First-principles data

Task: estimate the vdW-DF result for tetragonal PbSn₄S₅ (I4/mmm) (remark: doubtful: the gap is so narrow that the bands may be inverted).
Answer: hole effective mass (harmonic mean over directions) 0.110 m_0

Task: estimate the r2SCAN result for Na2SrSnS4 (I-42m).
Answer: calculated density 3.111 g/cc, average nearest-neighbour interatomic distance 2.566 Å, cell parameter a 7.286 Å, lattice parameter c 7.652 Å and average Sn-site bond length (4 nearest neighbors) 2.399 Å
Experiment gives Na2SrSnS4 (trigonal, R3c) a density of 3.248 g/cm³ (calculated from X-ray cell).

Q: What does PBEsol give for trigonal Co₃PdCu₂ (P3m1)?
A: The density of states within about 0.2 eV of the Fermi energy is 0.778 states/eV per atom, the DOS spin polarization near E_F is -57.00 % and the maximum local spin moment is 1.829 μ_B.

Q: What does MACE-MPA-0 (machine-learned potential) give for hexagonal Na₂WSe₄ (P-62m)?
A: The cell volume per atom is 23.8 Å^3/atom.

Task: estimate the r2SCAN result for YInN2 (P-3m1).
Answer: lowest ω_opt(Γ) (< 0 if imaginary) 63.79 cm⁻¹

Q: What does LDA give for BaSrTi2O6 (P4/mmm) (+0.75% biaxial strain in the (001) plane) (remark: doubtful)?
A: The hole effective mass (harmonic mean over directions) is 1.108 m_0.

Task: estimate the MACE-MPA-0 (machine-learned potential) result for cubic ordered PtIn₁.₂₅Ga₀.₇₅ (P-43m).
Answer: v_L (polycrystal) 3.257 km/s, shear sound speed (polycrystalline) 1.336 km/s and Debye temperature derived from elastic moduli 162.8 K

Task: estimate the PBE0 result for monoclinic Al₃PAsSb (Cm) (+1.5% isotropic strain within the (001) plane).
Answer: calculated minimum direct energy gap 2.221 eV